Simulation summary

[a mean-field microkinetic model on rev-vdW-DF2 (worse than guessing on published processes)] three-step thermal ALD of Ir on Ir(211) (CpIr(ethylene)2 → O3 → H2), doses: 10 Pa for 2 s then 100 Pa for 10 s then 100 Pa for 10 s, with 5 s purges (remark: this model missed its lab check; every site acts as a step edge in the model; the precursor already loosens a ligand as it lands; the model has no sink for the precursor's carbon, so any that stays limits growth; no growth of Ir; that may be false, as this functional puts deposition too far uphill; a gap in growth may be false, as a full layer can jam in the model): net growth per cycle of iridium at a deposition temperature of 100 °C = 0.0054 atoms/nm²
[a mean-field microkinetic model on r2SCAN+rVV10//rev-vdW-DF2 (worse than guessing on published processes)] thermal ALD of IrSi on Si-terminated IrSi(011) (axes b < a < c) from Ir(C2H4)2Cp, then SiH2Cl2, doses: 10 Pa for 2 s then 100 Pa for 10 s, with 5 s purges (remark: this model missed its lab check; growth from the precursor alone may be false; the model has no sink for the precursor's carbon, so any that stays limits growth; some by-products' volatility is assumed; self-limited growth, with solid C favoured): net growth per cycle of iridium at a deposition temperature of 400 °C = 1.4 atoms/nm², net growth per cycle of silicon at a deposition temperature of 400 °C = 1.7 atoms/nm²